FrRbHfF6 (space group Cm), temperature: 300 | PET-MAD, anharmonic (SCPH), static frequency at 300 K, on a structure that the potential relaxed and DFT didn't | static frequency of the lowest optical mode at Γ at 300 K by SCPH in a learned potential 22 cm⁻¹
NpSe5U (space group P42mc, #105), temperature: 300 | PET-OMat, anharmonic (SCPH), static frequency at 300 K, on a structure that the potential relaxed and DFT didn't | static frequency of the lowest optical mode at Γ at 300 K by SCPH in a learned potential 35 cm⁻¹
H2NaPd2 (space group P-3m1, #164), temperature: 300 | PET-MAD, anharmonic (SCPH), static frequency at 300 K (on a structure that the potential relaxed and DFT didn't) | static frequency of the lowest optical mode at Γ at 300 K by SCPH in a learned potential 53 cm⁻¹
B2F7K (space group Pca21, #29), temperature: 300 | PET-MAD, anharmonic (SCPH), static frequency at 300 K, on a structure that the potential relaxed and DFT didn't | static frequency of the lowest optical mode at Γ at 300 K by SCPH in a learned potential -18 cm⁻¹
CoF3He (space group I4/mcm, #140), temperature: 300 | PET-OMat, anharmonic (SCPH), static frequency at 300 K, on a structure that the potential relaxed and DFT didn't | static frequency of the lowest optical mode at Γ at 300 K by SCPH in a learned potential 48 cm⁻¹
CoNi4Y (space group P6/mmm, #191), temperature: 300 | PET-OMat, anharmonic (SCPH), static frequency at 300 K, on a structure that the potential relaxed and DFT didn't | static frequency of the lowest optical mode at Γ at 300 K by SCPH in a learned potential 78 cm⁻¹
Pb2La2O7 (space group Fd-3m), temperature: 300 | PET-MAD, anharmonic (SCPH), static frequency at 300 K, on a structure that the potential relaxed and DFT didn't | static frequency of the lowest optical mode at Γ at 300 K by SCPH in a learned potential 73 cm⁻¹
CuNaTe (space group P4/nmm, #129), temperature: 300 | PET-MAD, anharmonic (SCPH), static frequency at 300 K, on a structure that the potential relaxed and DFT didn't | static frequency of the lowest optical mode at Γ at 300 K by SCPH in a learned potential 32 cm⁻¹